DFT results

HSE gives Ir-site Lu in IrGe₄ (P3₁21) (site fraction 1/6) a mean density of states in a window of roughly ±0.4 eV centred on EF of 0.233 states/eV per atom.